Computed values

formula, system, functional, remark, result
gas-phase reaction CH3N(CH3)CH2C(CH3)O → CH3C(CH2)O + N(CH3)2, -, r2SCAN-D4//PBE0-D3(BJ), not checked against measurements, molar reaction enthalpy at 298 K 259.7 kJ/mol
In2O3 in the amorphous state, "O atom (bonded to 3 In; 2.75 Å from the defect) at interstitial H (charge -1; as H on metal; nearest metals In at 1.7 Å, In at 2.0 Å, In at 3.0 Å, In at 3.1 Å and In at 3.1 Å)", HSE06 on r2SCAN geometries, such values missed their lab check; a learned potential made the glass; usually not the lowest form at this charge; includes a lasting rearrangement of the glass, ¹⁷O C_Q 5.37 MHz
Ru(0001) (clean surface), "surface Ru atom (bonded to 9 Ru, and to W of the adsorbate; 0.1 Å above the adsorbate-free surface's top heavy atom) beside the adsorbed product of the step WCl5 → WCl4* + Cl*, at a coverage of 0.99/nm²", PBEsol ΔSCF on r2SCAN+rVV10 geometries, "its lab check passed, but had no case like this; the product may have lower forms", Ru 3d5/2 core-electron binding energy (CEBE) from E_F on a scale anchored to one measured line 279.88 eV; binding energy offset of the ruthenium 3d5/2 photoemission peak from the substrate's own peak -0.11 eV
amorphous InGaZnO4 (cooled at 270 K/ps), "O atom (of a hydroxyl; neighbours Ga at 1.90 Å (which has 4 O), In at 2.30 Å (6 O); H at 0.971 Å; 0.97 Å from the defect) at interstitial H (charge -1; as a hydroxyl; nearest metals Ga at 2.4 Å, In at 2.6 Å, In at 2.6 Å, Zn at 3.0 Å and Ga at 3.2 Å)", LAK ΔSCF on r2SCAN geometries, "a learned potential made the glass; it may ionize in a larger cell; metals trap two of the electrons, and in HSE06 such forms are almost never as stable as charge +1; includes a lasting rearrangement of the glass; without the cell's charged background, about 0.2 eV higher per unit of positive charge", core-electron binding energy shift ΔCEBE of O 1s from the O mean in the defect-free film 1.68 eV
CH2CCHCCH on Mo(110), -, detailed balance with unit sticking on optB88-vdW//rev-vdW-DF2, the same calculation in rev-vdW-DF2 missed its lab check on binding energies, log10 of the desorption rate constant in s⁻¹ at 200 °C -40.7; log10 of the desorption rate constant in s⁻¹ at 300 °C -30.0; log10 of the desorption rate constant in s⁻¹ at 400 °C -22.6
SiCl2F adsorbed on Mo/Si-terminated tetragonal MoSi2(110), -, r2SCAN+rVV10//rev-vdW-DF2, the same calculation in rev-vdW-DF2 missed its lab check, "ΔE_form (ref. HF(g), SiH4(g), HCl(g), H2(g)) -4.36 eV"
rock-salt SnSb, r2SCAN-optimized geometry, LAK, "without dispersion, so weakly bound layers or chains may lie too far apart", ρλ at constant λ 10.3 ×10⁻¹⁶ Ω m²
the gas-phase dissociative electron attachment e⁻ + GeH2 → GeH + H⁻, -, B2GP-PLYP-D3(BJ)//ωB97X-D3(BJ), not checked against measurements, thermodynamic threshold (T = 0 K) 2.33 eV